Computed values

Formula, Case, Theory, Remark, ETS − EIS without zero-point energy [eV]
migration of atomic sulfur out toward the stepped (211) face of iridium, "1.4 S atoms/nm², from the lowest-energy site at a depth of 2.15–4.3 Å to the lowest-energy site within 2.15 Å below the surface", RPBE on rescaled rev-vdW-DF2 geometries, "not checked against measurements; metastable, as a structure with a displaced host atom lies over 1 eV lower; the saddle leads to a state with a displaced host atom; not the effective barrier, as the route passes a lower minimum that would trap the atom", 0.15
N migration (outward) at Al₃Ti(110) (Al termination), "N coverage 10.0 nm⁻² (7 per cell), least strongly bound atom, lowest-energy site at depth 2.15–5 Å → lowest-energy subsurface site at depth ≤ 2.15 Å, others stay on the surface", BEEF-vdW on rescaled rev-vdW-DF2 geometries, "not checked against measurements; the layer reconstructs the surface, and other reconstructions may be lower; a whole plane shifted sideways, so it may depend on the slab's size; the saddle leads to a state with a displaced host atom; not the effective barrier, as the route passes a lower minimum that would trap the atom", 0.64
P migration (outward) at CoSi₂(111) (Si termination), "2.0 P atoms/nm², from the lowest-energy site at a depth of 2.58–5.16 Å to the lowest-energy site within 2.58 Å below the surface", rev-vdW-DF2, "not checked against measurements; the thin clean slab is slightly more stable with its upper planes slid; metastable, as a structure with a displaced host atom lies over 1 eV lower; a whole plane shifted sideways, so it may depend on the slab's size; the saddle leads to a state with a displaced host atom; not the effective barrier, as the route passes a lower minimum that would trap the atom", 0.54
outward diffusion of F at the Si-terminated tetragonal MoSi2(112) surface, "1.2 F atoms/nm², from its most stable site 2.15 to 4.3 Å deep to that up to 2.15 Å deep", BEEF-vdW on rescaled rev-vdW-DF2 geometries, "not checked against measurements; not the effective barrier, as the route passes a lower minimum that would trap the atom", 0.82
outward migration of P at the C54-phase TiSi₂(131) surface with mixed Si/Ti termination, "axes a < b < c, 1.4 P atoms/nm², from its most stable site 2.15 to 4.3 Å deep to that up to 2.15 Å deep", BEEF-vdW on rescaled rev-vdW-DF2 geometries, "not checked against measurements; metastable, as a structure with a displaced host atom lies over 1 eV lower; the saddle leads to a state with a displaced host atom; not the effective barrier, as the route passes a lower minimum that would trap the atom", 0.07
S migration (outward) at TaSi₂(101̄2) (Si termination), "1.0 S atoms/nm², from the lowest-energy site at a depth of 2.15–4.3 Å to the lowest-energy site within 2.15 Å below the surface", BEEF-vdW on rescaled rev-vdW-DF2 geometries, "not checked against measurements; a host atom moved far off its site; metastable, as a structure with a displaced host atom lies over 1 eV lower; the saddle leads to a state with a displaced host atom; not the effective barrier, as the route passes a lower minimum that would trap the atom", 0.09
inward diffusion of O at the Sc-terminated ScSi(010) surface, "axes c < a < b, the most weakly bound atom of an adsorbed layer of 10.3 O atoms/nm² (6 per cell), with the others left on the surface, from its most stable site up to 2.15 Å deep to that 2.15 to 4.3 Å deep", r2SCAN+rVV10 on rescaled rev-vdW-DF2 geometries, "not checked against measurements; a whole plane shifted sideways, so it may depend on the slab's size; metastable, as a structure with another adatom moved lies lower; the saddle leads to a state with a displaced host atom; not the effective barrier, as the route passes a lower minimum that would trap the atom", 1.12